| compound | space group | case | functional | remark | ΔE_sub [eV] |
|---|---|---|---|---|---|
| thortveitite-type In2Ge2O7 | C2/m | Ca substituting for In, 1 in 6 | DFT-HSE06 | doubtful: it includes the strain energy of another functional's geometry | -0.96 |
| CaCo₂P₂ | P3₂21 | ruthenium at the cobalt position (Ru_Co) (site 2 of 2), 1 in 12 | r2SCAN+rVV10 | - | 0.11 |
| ScInS2 | P63/mmc | Te substituting for S, 1 in 16 | PET-OMat-S (machine-learned potential) | - | 1.05 |
| Y₆PAs₅ | C2/m | barium at the yttrium position (Ba_Y) (site 1 of 2), 1 in 18 | MACE-MPA-0 (machine-learned potential) | - | 2.32 |
| Cu₂HgSiSe₄ | Pmn2₁ | bismuth at the copper position (Bi_Cu), 1 in 8 | DFT-HSE06 | - | 2.56 |
| perovskite calcium titanium oxide | Pnma | magnesium at the calcium position (Mg_Ca), 1 in 8 | r2SCAN+SOC | - | 1.86 |
| BaPdAgSb₂ | Cmme | germanium at the antimony position (Ge_Sb) (4-fold site), 1 in 12 | DFT-HSE06 | - | 0.51 |
| titania(B) | C2/m | vanadium at the titanium position (5-fold site), 1 in 12 | DFT-PBEsol | - | 2.29 |
| monoclinic lutetium(III) oxide | - | sulfur at the oxygen position (S_O) (site 2 of 5), 1 in 18 | DFT-r2SCAN | - | 4.16 |
| CoNiB | Fdd2 | Al substituting for Co, 1 in 8 | r2SCAN+rVV10 | doubtful: it includes the strain energy of another functional's geometry | -0.24 |
| BaAuCu | P-6m2 | Pt substituting for Au, 1 in 8 | DFT (LDA) | doubtful: it includes the strain energy of another functional's geometry | -0.23 |
| wolframite InTaO4 | P2/c | Mo substituting for Ta, 1 in 4 | BEEF-vdW | doubtful: it includes the strain energy of another functional's geometry | 3.93 |
| NpCo₂ | Fd3̄m | nickel at the cobalt position (Ni_Co), 1 in 16 | MACE-MPA-0 (machine-learned potential) | - | -0.13 |
| ordered AlP₀.₅Sb₀.₅ | Pmc2₁ | zinc at the aluminum position (Zn_Al) (site 2 of 2), 1 in 16 | N12 | - | 0.59 |
| Ga5Al3AsSb7 | Pmm2 | Cd substituting for Al (site 2 of 3), 1 in 6 | DFT-PBEsol | doubtful | 0.66 |
| CaLaGaSi | Amm2 | tin at the silicon position (Sn_Si), 1 in 7 | BEEF-vdW | doubtful: it includes the strain energy of another functional's geometry | 0.00 |